Crystal & Case & Method & Remark & Ec,int from the path's maximum slope, forward direction [MV/cm] & Backward-switching intrinsic Ec, from the steepest gradient of the energy–polarization path [MV/cm] \\
\hline
polar Pca2₁ phase of ZrO2 with 12.5 cat.% Ce & (001)-oriented film at 0% epitaxial strain, biaxial, one Zr28Ce4O64 special quasirandom structure, uniform switching in which polar layers become spacers and vice versa & r²SCAN & the same calculation in r2SCAN+rVV10 missed its lab check; real films switch at far lower fields & 6.6 & 5.8 \\
polar Pca2₁ phase of ZrO2 with 12.5 cat.% Ti & (111) epitaxial film, biaxial strain of +2%, alloy modelled by one Zr28Ti4O64 SQS, spatially uniform switching by oxygen transit through the metal planes, via Pbcm & GGA-PBEsol & the same calculation in r2SCAN+rVV10 missed its lab check; the polar phase is strongly distorted; real films switch at far lower fields & 11.9 & 12.9 \\
HfO2 (polar orthorhombic Pca2₁) doped with Mg on 6.25% of the cation sublattice and charge-balanced by vacancies on 3.12% of O sites & (111)-oriented film at 0% epitaxial strain, biaxial, one Hf30Mg2O62 special quasirandom structure, uniform switching through the t-phase & GGA-PBEsol & the same calculation in r2SCAN+rVV10 missed its lab check; the tetragonal structure is distorted; real films switch at far lower fields & 14.3 & 12.0 \\
polar orthorhombic (Pca21) Hf0.25Zr0.75O2 with Ca on 6.25% of the cation sites and compensating vacancies on 3.12% of the O sites & stress-free, one quasi-random Zr23Hf7Ca2O62 cell, uniform polarization reversal with the polar and spacer layers swapping roles & LDA & the same calculation in r2SCAN+rVV10 missed its lab check; real films switch at far lower fields & 10.8 & 4.8 \\
wurtzite AlN in which Mg replaces 6.25% of the cations and 2.08% of the N sites are left vacant for charge compensation & zero stress, single Al45Mg3N47 SQS, homogeneous polarization switching via the nonpolar h-BN-like phase & r²SCAN & the same calculation in r2SCAN+rVV10 missed its lab check; real films switch at far lower fields & 27.7 & 27.6 \\
polar o-ZrO2 co-doped with cation-site Sc (3.12%) and anion-site H (1.56%) & stress-free cell, one SQS of composition Zr31ScO63H, uniform +P to -P reversal, polar ↔ spacer layers & r2SCAN+rVV10 & this method missed its lab check; another path to the same state is lower; real films switch at far lower fields & 17.6 & 15.9 \\
Si/Ce co-substituted Pca2₁ HfO2 (Si on 3.12% of cation sites, Ce on 3.12% of cation sites) & 0 GPa, one Hf30SiCeO64 quasirandom supercell, spatially uniform +P to −P switching, tetragonal pathway & GGA-PBEsol & the same calculation in r2SCAN+rVV10 missed its lab check; the tetragonal structure is distorted; real films switch at far lower fields & 13.7 & 12.7 \\
polar orthorhombic (Pca21) Hf0.5Zr0.5O2 with Se on 6.25% of the anion sites & stress-free, one quasi-random Hf16Zr16O60Se4 cell, uniform polarization reversal with the polar and spacer layers swapping roles & r2SCAN+rVV10 & this method missed its lab check; real films switch at far lower fields & 18.3 & 16.7 \\
polar orthorhombic (Pca21) ZrO2 with Sr on 6.25% of the cation sites and W on 6.25% of the cation sites & stress-free, one quasi-random Zr28Sr2W2O64 cell, uniform polarization reversal with the polar and spacer layers swapping roles & r2SCAN+rVV10 & this method missed its lab check; real films switch at far lower fields & 5.5 & 7.7 \\
Hf0.5Zr0.5O2 (polar orthorhombic Pca2₁) doped with Cr on 18.8% of the cation sublattice and charge-balanced by vacancies on 4.69% of O sites & zero stress, single Hf13Zr13Cr6O61 SQS, homogeneous polarization switching via Pbcm, O ions crossing the cation planes & GGA-PBEsol & the same calculation in r2SCAN+rVV10 missed its lab check; an electronic state is unsure; real films switch at far lower fields & 16.6 & 27.0 \\
polar orthorhombic (Pca21) ZrO2 with N on 3.12% of the anion sites and Cl on 3.12% of the anion sites & stress-free, Zr32O60N2Cl2 cell, uniform polarization reversal with oxygen crossing the cation planes, through Pbcm & r²SCAN & the same calculation in r2SCAN+rVV10 missed its lab check; real films switch at far lower fields & 12.9 & 12.7 \\
Ge/Sn co-substituted Pca2₁ ZrO2 (Ge on 3.12% of cation sites, Sn on 3.12% of cation sites) & stress-free cell, one SQS of composition Zr30GeSnO64, uniform +P to -P reversal, polar ↔ spacer layers & GGA-PBEsol & the same calculation in r2SCAN+rVV10 missed its lab check; real films switch at far lower fields & 8.2 & 7.8 \\
polar orthorhombic (Pca21) HfO2 with Y on 6.25% of the cation sites and compensating vacancies on 1.56% of the O sites & (111) film at 0% biaxial strain, one quasi-random Hf30Y2O63 cell, uniform polarization reversal with the polar and spacer layers swapping roles & r2SCAN+rVV10 & this method missed its lab check; real films switch at far lower fields & 15.0 & 12.1 \\
Ba/W co-substituted Pca2₁ Hf0.5Zr0.5O2 (Ba on 6.25% of cation sites, W on 6.25% of cation sites) & stress-free cell, one SQS of composition Hf14Zr14Ba2W2O64, uniform +P to -P reversal, polar ↔ spacer layers & r²SCAN & the same calculation in r2SCAN+rVV10 missed its lab check; real films switch at far lower fields & 4.5 & 6.7 \\
Hf0.5Zr0.5O2 (polar orthorhombic Pca2₁) doped with Sr on 3.12% of the cation sublattice and charge-balanced by vacancies on 1.56% of O sites & (001)-oriented film at -2% epitaxial strain, biaxial, one Zr16Hf15SrO63 special quasirandom structure, uniform switching in which polar layers become spacers and vice versa & LDA & the same calculation in r2SCAN+rVV10 missed its lab check; real films switch at far lower fields & 10.4 & 9.0 \\
Hf0.5Zr0.5O2 (polar orthorhombic Pca2₁) doped with Mg on 6.25% of the cation sublattice and charge-balanced by vacancies on 3.12% of O sites & (111)-oriented film at +2% epitaxial strain, biaxial, one Hf15Zr15Mg2O62 special quasirandom structure, uniform switching in which polar layers become spacers and vice versa & GGA-PBEsol & the same calculation in r2SCAN+rVV10 missed its lab check; real films switch at far lower fields & 9.2 & 5.2 \\
ZrO2 (polar orthorhombic Pca2₁) doped with Tm on 6.25% of the cation sublattice and charge-balanced by vacancies on 1.56% of O sites & stress-free cell, one SQS of composition Zr30Tm2O63, uniform +P to -P reversal, polar ↔ spacer layers & GGA-PBEsol & the same calculation in r2SCAN+rVV10 missed its lab check; real films switch at far lower fields & 7.3 & 6.1 \\
(Mg, Zr)-codoped w-GaN with Mg on 16.7% and Zr on 16.7% of cation sites & (0001) epitaxial film, biaxial strain of 0%, alloy modelled by one Ga32Mg8Zr8N48 SQS, spatially uniform P reversal passing through hexagonal BN-like layers & r2SCAN+rVV10 & this method missed its lab check; real films switch at far lower fields & 27.2 & 27.3 \\
HfO2 (polar orthorhombic Pca2₁) doped with Ca on 6.25% of the cation sublattice and charge-balanced by vacancies on 3.12% of O sites & (111) epitaxial film, biaxial strain of 0%, alloy modelled by one Hf30Ca2O62 SQS, spatially uniform switching by oxygen transit through the metal planes, via Pbcm & GGA-PBEsol & the same calculation in r2SCAN+rVV10 missed its lab check; real films switch at far lower fields & 20.0 & 19.2 \\
polar orthorhombic (Pca21) HfO2 with Be on 3.12% of the cation sites and compensating vacancies on 1.56% of the O sites & (111) film at 0% biaxial strain, one quasi-random Hf31BeO63 cell, uniform polarization reversal through the tetragonal structure & r2SCAN+rVV10 & this method missed its lab check; the tetragonal structure is distorted; real films switch at far lower fields & 16.1 & 13.6 \\
HfO2 (polar orthorhombic Pca2₁) doped with La on 6.25% of the cation sublattice and charge-balanced by vacancies on 1.56% of O sites & (001) epitaxial film, biaxial strain of +3%, alloy modelled by one Hf30La2O63 SQS, spatially uniform switching by oxygen transit through the metal planes, via Pbcm & GGA-PBEsol & the same calculation in r2SCAN+rVV10 missed its lab check; real films switch at far lower fields & 16.2 & 16.3 \\
wurtzite-type GaN with gadolinium substituted on 33.3% of the cation sites & (0001) epitaxial film, biaxial strain of -2%, alloy modelled by one Ga32Gd16N48 SQS, spatially uniform P reversal passing through hexagonal BN-like layers & LDA & the same calculation in r2SCAN+rVV10 missed its lab check; real films switch at far lower fields & 38.9 & 39.0 \\
HfO2 (polar orthorhombic Pca2₁) doped with Sc on 6.25% of the cation sublattice and charge-balanced by vacancies on 1.56% of O sites & (111) epitaxial film, biaxial strain of -3%, alloy modelled by one Hf30Sc2O63 SQS, spatially uniform switching by oxygen transit through the metal planes, via Pbcm & r2SCAN+rVV10 & this method missed its lab check; real films switch at far lower fields & 18.7 & 18.7 \\
Hf0.75Zr0.25O2 (polar orthorhombic Pca2₁) doped with Ca on 3.12% of the cation sublattice and charge-balanced by vacancies on 1.56% of O sites & 0 GPa, one Hf23Zr8CaO63 quasirandom supercell, spatially uniform +P to −P switching, tetragonal pathway & r²SCAN & the same calculation in r2SCAN+rVV10 missed its lab check; real films switch at far lower fields & 12.6 & 11.0 \\
polar orthorhombic Hf0.5Zr0.5O2 (space group Pca2₁) & (101) epitaxial film, biaxial strain of 0%, alloy modelled by one Hf16Zr16O64 SQS, spatially uniform switching by oxygen transit through the metal planes, via Pbcm & r2SCAN+rVV10 & this method missed its lab check; real films switch at far lower fields & 16.0 & 16.0 \\
polar orthorhombic (Pca21) HfO2 with Si on 6.25% of the cation sites and Sn on 6.25% of the cation sites & stress-free, one quasi-random Hf28Si2Sn2O64 cell, uniform polarization reversal through the tetragonal structure & GGA-PBEsol & the same calculation in r2SCAN+rVV10 missed its lab check; the polar phase is strongly distorted; the tetragonal structure is distorted; real films switch at far lower fields & 12.5 & 10.0 \\
HfO2 (polar orthorhombic Pca2₁) doped with Ho on 6.25% of the cation sublattice and charge-balanced by vacancies on 1.56% of O sites & stress-free cell, one SQS of composition Hf30Ho2O63, uniform +P to -P reversal, polar ↔ spacer layers & GGA-PBEsol & the same calculation in r2SCAN+rVV10 missed its lab check; another path to the same state is lower; real films switch at far lower fields & 16.7 & 14.2 \\
ZrO2 (polar orthorhombic Pca2₁) doped with Ga on 6.25% of the cation sublattice and charge-balanced by vacancies on 1.56% of O sites & (001) epitaxial film, biaxial strain of +3%, alloy modelled by one Zr30Ga2O63 SQS, spatially uniform switching by oxygen transit through the metal planes, via Pbcm & LDA & the same calculation in r2SCAN+rVV10 missed its lab check; the polar phase is strongly distorted; real films switch at far lower fields & 15.7 & 14.4 \\
ZrO2 (polar orthorhombic Pca2₁) doped with Zn on 3.12% of the cation sublattice and charge-balanced by vacancies on 1.56% of O sites & (111) epitaxial film, biaxial strain of -2%, alloy modelled by one Zr31ZnO63 SQS, spatially uniform switching by oxygen transit through the metal planes, via Pbcm & LDA & the same calculation in r2SCAN+rVV10 missed its lab check; real films switch at far lower fields & 13.5 & 13.7 \\
polar orthorhombic (Pca21) ZrO2 with Y on 3.12% of the cation sites and H on 1.56% of the anion sites & stress-free, one quasi-random Zr31YO63H cell, uniform polarization reversal with the polar and spacer layers swapping roles & r²SCAN & the same calculation in r2SCAN+rVV10 missed its lab check; real films switch at far lower fields & 9.4 & 8.9 \\
(Ca, Hf)-codoped w-Al0.67Sc0.33N with Ca on 4.17% and Hf on 4.17% of cation sites & zero stress, single Al28Sc16Hf2Ca2N48 SQS, homogeneous polarization switching via the nonpolar h-BN-like phase & GGA-PBEsol & the same calculation in r2SCAN+rVV10 missed its lab check; real films switch at far lower fields & 6.8 & 5.7 \\
wurtzite Al0.75Sc0.25N with Zr on 6.25% of the cation sites and compensating vacancies on 2.08% of the cation sites & (0001) film at 0% biaxial strain, one quasi-random Al32Sc12Zr3N48 cell, uniform polarization reversal through the layered hexagonal structure & GGA-PBEsol & the same calculation in r2SCAN+rVV10 missed its lab check; real films switch at far lower fields & 17.0 & 16.5 \\